Computed values

[PBEsol] fcc Rh Σ3(112)[1-10] symmetric tilt GB with Al solute, 1.41 solute atoms/nm² (remark: the same calculation in r2SCAN missed its lab check): impurity segregation energy at its preferred segregation site, relative to its preferred site in bulk rhodium (negative if bound) = -0.12 eV